First-principles data

Q: What does DFT (PBEsol) give for GeTe (P63/mmc, no. 194)?
A: The mean density of states in a window of roughly ±0.2 eV centred on EF is 0.163 states/eV per atom, the average Fermi velocity is 6.557 10⁵ m/s and the energy relative to the rock-salt phase is 59.17 meV per atom.

Task: estimate the DFT (PBE) result for InGa2Bi3 (P3m1, no. 156) (+1.6% (0001) biaxial strain, out-of-plane dimension fixed).
Answer: mean density of states in a window of roughly ±0.2 eV centred on EF 0.138 states/eV per atom, energy difference ΔE with respect to the unstrained lattice 4.202 meV per atom and mean biaxial stress (tension positive) 1.209 GPa

Task: estimate the DFT (PBEsol) result for Hf5Al2C3 (R-3m, no. 166).
Answer: mean density of states in a window of roughly ±0.2 eV centred on EF 0.268 states/eV per atom

Task: estimate the DFT (PBEsol) result for Ti2NbCu3 (P3m1, no. 156) (P = 15 GPa) (remark: doubtful: the k-mesh, or the interpolation on it, may be too coarse).
Answer: mean density of states in a window of roughly ±0.2 eV centred on EF 0.942 states/eV per atom

Experiment gives FeTe (P4/nmm) an ordered moment of 2 μB (for Fe, approximate value, slight excess Fe, neutron diffraction).
Q: What does rVV10 give for tetragonal FeTe?
A: The mean density of states in a window of roughly ±0.2 eV centred on EF is 0.643 states/eV per atom, the average Fermi velocity is 2.756 10⁵ m/s, the spin polarization ratio near the Fermi energy is 29.04 % and the maximum local spin moment is 1.990 μB.

Task: estimate the DFT (PBEsol) result for δ-TaN (Fm-3m, no. 225).
Answer: mean density of states in a window of roughly ±0.2 eV centred on EF 0.407 states/eV per atom

Q: What does DFT (PBE) give for Cd7Pb (P4/mmm, no. 123) (remark: doubtful)?
A: The mean density of states in a window of roughly ±0.2 eV centred on EF is 0.403 states/eV per atom.

Q: What does DFT (PBEsol) give for L12-ordered CuAu3 (remark: doubtful)?
A: The mean density of states in a window of roughly ±0.2 eV centred on EF is 0.243 states/eV per atom.

Q: What does DFT (LDA) give for tetragonal NbRu?
A: The mean density of states in a window of roughly ±0.2 eV centred on EF is 1.138 states/eV per atom and the average Fermi velocity is 4.786 10⁵ m/s.

Task: estimate the WC result for Au2PbPSb (Amm2, no. 38).
Answer: mean density of states in a window of roughly ±0.2 eV centred on EF 0.375 states/eV per atom

Q: What does AM05+SOC give for CsCl-type SiRu (Pm-3m) (+1.6% biaxial strain in the (001) plane)?
A: The mean density of states in a window of roughly ±0.2 eV centred on EF is 0.120 states/eV per atom, the energy difference ΔE with respect to the unstrained lattice is 11.52 meV per atom and the mean biaxial stress (tension positive) is 9.314 GPa.

Task: estimate the DFT (PBEsol) result for Ta4Al3Ru (Im-3m).
Answer: mean density of states in a window of roughly ±0.2 eV centred on EF 0.925 states/eV per atom

Q: What does DFT (r2SCAN) give for AgSbSe2 (R-3m) (on the lattice of AgAsSe2)?
A: The mean density of states in a window of roughly ±0.2 eV centred on EF is 0.140 states/eV per atom.

Task: estimate the DFT (r2SCAN) result for TiWC (P3m1, no. 156) (P = 5 GPa).
Answer: mean density of states in a window of roughly ±0.2 eV centred on EF 0.236 states/eV per atom and average Fermi velocity 2.374 10⁵ m/s

Q: What does DFT (PBE) give for ZrPtSb2Cl2 (P2/m, no. 10) (remark: doubtful)?
A: The mean density of states in a window of roughly ±0.2 eV centred on EF is 0.348 states/eV per atom.

Q: What does DFT (PBE) give for Cu2ZnSnO4 (P-3m1, no. 164)?
A: The mean density of states in a window of roughly ±0.2 eV centred on EF is 0.629 states/eV per atom.

Q: What does DFT (PBEsol) give for beta-tin Si (I41/amd, no. 141) (uniaxial [110] strain of -2.4%)?
A: The mean density of states in a window of roughly ±0.2 eV centred on EF is 0.351 states/eV per atom, the average Fermi velocity is 12.57 10⁵ m/s, the energy difference ΔE with respect to the unstrained lattice is 6.134 meV per atom and the uniaxial stress (tension positive) is -5.706 GPa.

Q: What does DFT (PBEsol) give for Co4HfZrNi4 (Cmmm, no. 65)?
A: The mean density of states in a window of roughly ±0.2 eV centred on EF is 1.017 states/eV per atom, the spin polarization ratio near the Fermi energy is -51.59 % and the maximum local spin moment is 1.496 μB.

Task: estimate the DFT (r2SCAN) result for ZrCuSi2 (P4/nmm, no. 129) (ε_biax = -1% in the (001) plane).
Answer: mean density of states in a window of roughly ±0.2 eV centred on EF 0.354 states/eV per atom, energy difference ΔE with respect to the unstrained lattice 2.370 meV per atom and mean biaxial stress (tension positive) -2.578 GPa

Q: What does r2SCAN+rVV10 give for InB3N4 (P-6m2) (remark: doubtful)?
A: The mean density of states in a window of roughly ±0.2 eV centred on EF is 0.107 states/eV per atom.

Q: What does revTPSS give for Hf9Nb (P-6m2, no. 187) (P = 10 GPa)?
A: The mean density of states in a window of roughly ±0.2 eV centred on EF is 0.956 states/eV per atom.

Q: What does DFT (PBEsol) give for ZrMoCSi (R3m, no. 160)?
A: The mean density of states in a window of roughly ±0.2 eV centred on EF is 0.447 states/eV per atom and the average Fermi velocity is 3.268 10⁵ m/s.

Q: What does rev-vdW-DF2 give for HgSnS2 (P-6m2, no. 187)?
A: The mean density of states in a window of roughly ±0.2 eV centred on EF is 0.172 states/eV per atom.

Task: estimate the revTPSS result for LiPb (P-6m2, no. 187).
Answer: mean density of states in a window of roughly ±0.2 eV centred on EF 0.352 states/eV per atom